Computed values

N on O's site in rutile SnO2 (P42/mnm) (charge +3, spin 1, about C1 symmetry, nucleus: O with 3 Sn at 2.06 to 2.15 Å, 2.7 Å from the atom with the most spin) was studied in HSE (remark: this charge is never the stable one), where its oxygen-17 hyperfine interaction tensor eigenvalue closest to zero equals -4.20 MHz, its oxygen-17 hyperfine interaction tensor eigenvalue with the middle absolute value equals -4.55 MHz, its largest-magnitude principal value of the ¹⁷O hyperfine tensor equals -17.6 MHz and its core spin-polarisation contribution to A$_{iso}$(¹⁷O) equals 3.62 MHz.
the reaction CCC* → C2* + C* on Si-terminated MnP-type RhSi(011) (axes b < a < c) was studied in optB88-vdW//rev-vdW-DF2 (remark: not checked against measurements), where its ΔE of reaction with adsorbates at infinite separation equals 0.92 eV.
Within GGA-PBEsol, the band of the Si-O stretch of OH bonded to Si (mixed with the motion of the slab's own bonds; the higher in wavenumber of 2 such; one mode per cell) at the reacting site before the step O-H* + SiPh(OMe)3 → O-SiPh(OMe)2* + MeOH on amorphous SiO$_{2}$ surface model (OH coverage = 4.1 nm⁻²) (1.5 nm² surface cell) (remark: not checked against measurements; one small patch, and a learned potential made the glass; rough, from few k-points) is found to have an IR band intensity per simulation cell (sum over both field directions parallel to the surface) of 29 km/mol.
Within GGA-PBEsol, one Pt atom on the otherwise adsorbate-free, distorted (100) surface of cubic TaN (adsorbed without reacting with the surface) (remark: the same calculation in r2SCAN+rVV10 missed its lab check; the program warned about an electronic state; a soft, vacancy-free slab, unlike the real crystal) is found to have an E$_{b}$ = E$_{slab}$ + E$_{atom}$ − E$_{slab}$+atom of 5.16 eV.
Within r²SCAN, Fe on Al's site in Al3Sc (Pm-3m) is found to have a q$_{Bader}$(Fe) of -0.73 e, a local magnetic moment on Fe of 2.50 μB, a relaxation volume of -2.7 Å3, a d$_{min}$(Fe-Al) of 2.79 Å and a d$_{min}$(Fe-Sc) of 2.91 Å.
The reaction Hf(NMe2)* + F* + Ga(NMe2)3(g) → Hf(NMe2)2* + GaF(NMe2)2(g) at a top Hf atom (originally bonded to 5 F and 1 O) on amorphous HfO2 with 6.7 F per nm² (1.19 nm² cell) was studied in RPBE//r2SCAN+rVV10 (remark: not checked against measurements; one patch of a glass that a learned potential made; the surface is metastable, as it has a lower form), where its reaction energy of the ligand's uptake equals 0.29 eV.
Er-doped tetragonal (P42/nmc) HfO$_{2}$ with Er on 12.5% of cation sites and compensating vacancies on 3.12% of O sites (unstressed, disorder represented by a single Hf$_{28}$Er$_{4}$O$_{62}$ quasirandom cell) was studied in HSE06 on r2SCAN+rVV10 geometries (remark: not checked against measurements; the tetragonal cell is distorted, and is tetragonal only on average; 4f levels left out), where its computed E$_{gap}$ (counting any defect levels) equals 6.01 eV.
HfNi$_{4}$As$_{2}$ (P4$_{2}$/mnm) (relaxed using the r2SCAN functional) was studied in r²SCAN, where its ρλ along the a axis at constant λ equals 14.2 ×10⁻¹⁶ Ω m², its ρ₀λ product along c (constant mean free path approximation) equals 9.38 ×10⁻¹⁶ Ω m² and its ratio λ/⟨σ⟩ of mean free path to direction-averaged conductivity (constant λ) equals 12.1 ×10⁻¹⁶ Ω m².
A Ga atom (bonded to 4 O; 3.86 Å from the defect) at an O vacancy holding one H (charge +1; as H on metal; the missing O was bonded to 2 In, 1 Ga and 1 Zn; nearest metals Ga at 1.7 Å, Zn at 2.0 Å, In at 2.6 Å, In at 2.9 Å and Ga at 3.2 Å) in a-InGaZnO$_{4}$ at a low density of 5.53 g/cm³ was studied in LAK on r2SCAN geometries (remark: such values missed their lab check; a learned potential made the glass), where its ⁷¹Ga QCC (C_Q) equals -7.4 MHz.
A Mn dopant on an In site (Mn$_{In}$) in c-indium oxide (charge 0, spin 2, on the In site with 6 O at a mean 2.19 Å, about C2 symmetry, nucleus: In with 6 O at 2.10 to 2.23 Å, 3.87 Å from the atom with the most spin, mean of 2 alike) was studied in DD-PBE0 on HSE06 geometries, where its ∫(ρ↑ − ρ↓) dV over the atom's Voronoi cell equals 0.002 electrons.
Within GGA-PBEsol, wurtzite Al$_{0.83}$Sc$_{0.17}$N with 8.33% Y on the cation sublattice (unstressed, disorder represented by a single Al$_{36}$Sc$_{8}$Y$_{4}$N$_{48}$ quasirandom cell) is found to have an ε$_{11}$^S (static, ⊥ c) of 9.81 and a low-frequency dielectric constant for E ∥ c, clamped cell of 12.99.
Within r2SCAN+rVV10//rev-vdW-DF2, Al(Me-amd)(C2H5) adsorbed on Al-terminated RuAl(100) (Me-amd: N,N'-dimethylacetamidinate) (remark: the same calculation in rev-vdW-DF2 missed its lab check) is found to have an energy of formation from Al(s), CH$_{4}$(g), NH$_{3}$(g) and H$_{2}$(g) of 4.44 eV.
A Zn atom (bonded to 4 O; 3.14 Å from the defect) at interstitial H (charge -1; as H on metal; nearest metals Zn at 1.7 Å, Zn at 1.8 Å, Zn at 2.4 Å, Zn at 2.6 Å and Zn at 2.6 Å) in non-crystalline In–Ga–Zn oxide with [In]:[Ga]:[Zn] = 1:1:4 was studied in r²SCAN (remark: such values missed their lab check; a learned potential made the glass; usually not the lowest form at this charge), where its ⁶⁷Zn NMR quadrupolar coupling parameter C_Q equals -21.2 MHz and its EFG asymmetry parameter η equals 0.75.
Within ωB97X-D3(BJ), gaseous Ni(NH2)2⁻ (doublet, anion of: diamidonickel) (remark: a structure keeps a stray imaginary mode) is found to have a zero-point energy correction of 1.262 eV and an ω$_{max}$ (harmonic) of 3629 cm⁻¹.
Within B3LYP-D4/C-PCM with no outer waters, aqueous [HfCl2(OH)2(H2O)2] (distorted octahedral, singlet) is found to have a Hf–Cl bond distance of 2.498 Å, a Hf–OH distance of 1.968 Å, a d$_{min}$(Hf–OH2) of 2.315 Å and a longest Hf–O(H2O) bond of 2.323 Å.
the gas-phase reaction [AlMe2(vinyl)]2 → 2 AlMe2(vinyl) was studied in a collision-limit estimate on PBE0-D3(BJ) (remark: not checked against measurements), where its common logarithm of an upper bound on the high-pressure-limit rate constant in s⁻¹ at 200 °C equals 7.0, its common logarithm of an upper bound on the high-pressure-limit rate constant in s⁻¹ at 300 °C equals 9.3 and its common logarithm of an upper bound on the high-pressure-limit rate constant in s⁻¹ at 400 °C equals 10.9.
Within PBE0-D3(BJ)//ωB97X-D3(BJ), the gas-phase dissociative ionization e⁻ + IMe → C5H7N2⁺ (SMILES [CH2]n1[c-][n+](C)cc1) + H + 2 e⁻ (parent molecule: 1,3-dimethylimidazol-2-ylidene) is found to have a thermodynamic threshold (T = 0 K) of 10.80 eV.
the reaction Si3H8* → SiH3SiHSiH3* + H* on Si-terminated TiSi(210) (axes b < c < a) was studied in harmonic transition-state theory on optB88-vdW//rev-vdW-DF2 (remark: the same calculation in rev-vdW-DF2 missed its lab check on barriers; it probably has a faster way to split), where its log10 k$_{b}$ (s⁻¹ per site, unit coverages) at 300 °C equals 7.1 and its log10 of the probability of reaction per surface impingement from the gas at 300 °C equals 0.0.
an O vacancy near the interface of SiO2 on Si(111) (3.8 Å into the amorphous SiO2 from interface 2, at a site bonded to 2 Si) was studied in r²SCAN (remark: one site in one model; shallow levels aren't counted), where its stable charge state throughout the Si band gap equals 0.00 e.
Within rev-vdW-DF2, TiBr$_{4}$/(2×2)-O/Ru(0001) with a quarter monolayer of hcp-site O (coverage 0.99 per nm², reacted: split into TiBr3 (on O and Ru) and Br (on Ru), 1 Br-Ti bond opened) (remark: not checked against measurements; other products may be lower) is found to have an adsorption energy of the reacted state relative to the gas-phase molecule (negative if exothermic) of -3.21 eV.
Within r²SCAN, wurtzite Al$_{0.75}$Sc$_{0.25}$N with 8.33% B on the cation sublattice ((0001) thin film under +3% biaxial strain, one quasirandom Al$_{32}$Sc$_{12}$B$_{4}$N$_{48}$ supercell, monodomain state) (remark: not checked against measurements) is found to have a stiffness coefficient C11 of 269 GPa, a stiffness coefficient C12 of 112 GPa, a stiffness coefficient C13 of 113 GPa, a stiffness coefficient C33 of 180 GPa and a stiffness coefficient C44 of 117 GPa.
a single B-for-Ti substitution 4.2 Å under the Al-terminated (110) face of γ-phase TiAl (indexed on the four-atom unit cell) was studied in RPBE on rescaled rev-vdW-DF2 geometries (remark: the same calculation in rev-vdW-DF2 missed its lab check on pure metals), where its substitution energy of B for Ti (B referenced to gas-phase BH$_{3}$ minus 3/2 H$_{2}$, Ti to solid Ti) equals 0.94 eV.
one additional Cl atom incorporated in an amorphous WSi$_{2}$ matrix (in one cell, at the most stable site, with nearby atoms W 2.38, W 2.45, Si 2.92 Å away, without zero-point energy) was studied in r²SCAN (remark: not checked against measurements; a site's energy may be too low, if the glass itself settled; a most stable site has a host atom moved to another place, and a lower one may have been missed; a learned potential made the glass), where its absorption energy per atom at the most stable site relative to Cl$_{2}$ gas equals 0.81 eV.
Within r2SCAN+rVV10, a Pca2_1 ZrO$_{2}$ (111) slab in vacuum (5 cation layers) (P$_{s}$ along c, 1 × (F⁻ on the + face, H⁺ on the − face) adsorbed per cell of area 46 Å²) (remark: not checked against measurements) is found to have a mean bond distance from O to its 4 nearest-neighbor cations at the surface the polarization points toward of 2.19 Å and an average Bader charge of 4-fold coordinated O on the positive polar surface of -1.35 e.
the electron-induced heterolytic cleavage SnF(OH) → Sn(OH)⁺ + F⁻ in the gas phase was studied in ωB97M-V//ωB97X-D3(BJ) (remark: not checked against measurements), where its thermodynamic threshold (T = 0 K) equals 8.66 eV.
Within scalar-relativistic Hartree-Fock, a free pair of neutral carbon and gallium atoms (lowest-energy electronic solution found, head-on encounter, energy as E$_{CM}$) (remark: not checked against measurements) is found to have a distance of closest approach r$_{0}$ at E = 1000 eV of 0.3601 Å and a distance of closest approach r$_{0}$ at E = 3000 eV of 0.2198 Å.
Within r2SCAN+rVV10, the reaction O-H* + Mo(PhEt)2 → O-Mo(PhEt)(PhEt·H)* (Mo(PhEt)2 = bis(ethylbenzene)molybdenum) at a full inhibitor layer of bis(dimethylamino)dimethylsilane (bound by SiMe2(NMe2)2 + H* → SiC4H12N* + C2H7N; 1.8 per nm²), less one molecule per cell, on amorphous Al$_{2}$O$_{3}$ film surface with an areal OH density of 7.2/nm² (surface cell area 1.11 nm²) (remark: an unconfirmed saddle; one patch of a glass that a learned potential made; the slab has a lower form) is found to have a transition-state Bader charge of the reacting O atom of -1.39 e, a transition-state Bader charge of the reacting H atom of 0.38 e, a transition-state Bader charge of the reacting Mo atom of 1.33 e and a transition-state Bader charge of the reacting C atom of -0.14 e.
planar-constrained hexagonal h-Al$_{0.67}$Sc$_{0.33}$N with 8.33% of the cations replaced by La (epitaxial constraint: wurtzite-phase (0001), biaxial strain -2%, single quasirandom configuration, Al$_{28}$Sc$_{16}$La$_{4}$N$_{48}$) was studied in r2SCAN+rVV10 (remark: not checked against measurements), where its a-axis lattice parameter equals 3.263 Å and its lattice constant c equals 4.733 Å.
Interstitial Zn (Zn$_{i}$) in cubic boron arsenide (F$\bar{4}$3m) (chemical potentials referenced to the elemental phases) was studied in rev-vdW-DF2 with HSE06 band edges (remark: a lower state may be missing; not checked against measurements), where its midgap formation energy equals 5.72 eV and its preferred defect charge q with the electron chemical potential at mid-gap equals 2 e.
diffusion of the pair of substitutional Si and a vacancy on Ti sites along the Σ5 (210)[001] symmetric tilt grain boundary in rock-salt TiN was studied in RPBE (remark: not checked against measurements), where its activation energy for migration along [1$\bar{2}$0] equals 3.03 eV.
The Ge-Fe pair (Ge$_{Si}$–Fe$_{i}$) in c-silicon (charge +1, spin 3/2, about Cs symmetry, nucleus: Si with 4 Si at 2.35 to 2.39 Å and 1 Fe at 2.78 Å, 2.78 Å from the atom with the most spin, mean of 2 alike) was studied in r2SCAN on HSE06 geometries (remark: the isotropic part lacks core polarization), where its ²⁹Si Fermi contact term equals -3.78 MHz and its ²⁹Si anisotropic HFCC A$_{aniso}$ (A∥ = A$_{iso}$ + 2A_aniso) equals 0.89 MHz.
a free pair of neutral argon and barium atoms (lowest-energy electronic state found) was studied in scalar-relativistic r2SCAN, where its HOMO energy at 0.25 Å equals -4.43 eV, its HOMO energy at 0.3 Å equals -4.29 eV, its HOMO energy at 0.35 Å equals -4.02 eV, its HOMO energy at 0.4 Å equals -3.88 eV, its HOMO energy at 0.45 Å equals -4.64 eV and its HOMO energy at 0.5 Å equals -4.80 eV.